Simulation summary

clean (110) surface of molybdenum in comparison with amorphous SiO2 bearing 4.1 OH per square nanometer, initial uptake of bis(ethylbenzene)molybdenum after the inhibitor aniline (100 Pa; a full layer wherever it stays), gas-phase precursor at a pressure of 10 Pa | transition-state theory on r²SCAN+rVV10 (no better than guessing on published processes) (remark: this method missed its lab check on sticking probabilities; first steps on ideal surfaces, not a film's selectivity; one patch of a glass that a learned potential made; the limits are for a further step that takes 1 s or no time; the slab has a lower form; this approach missed its lab check on selectivity; uptake on Mo(110) is rough; uptake on SiO2 is rough) | lower bound on log10 of the ratio of uptake rates, Mo(110) to SiO2, at 150 °C -19.5 | lower bound on log10 of the ratio of uptake rates, Mo(110) to SiO2, at 250 °C -15.8 | lower bound on log10 of the ratio of uptake rates, Mo(110) to SiO2, at 350 °C -13.3 | maximum log10 ratio of uptake rates, Mo(110) over SiO2, at 150 °C (upper bound) -18.0 | maximum log10 ratio of uptake rates, Mo(110) over SiO2, at 250 °C (upper bound) -12.0 | maximum log10 ratio of uptake rates, Mo(110) over SiO2, at 350 °C (upper bound) -7.9